DFT results

When Li4Cl3F in #221 is calculated with PET-OMAD-S (machine-learned potential) (remark: doubtful: the cell and its end members may not have kept one structure), the energy of mixing ΔE_mix (reference states: LiF and LiCl, both in space group Fm-3m) is 108.6 meV/atom.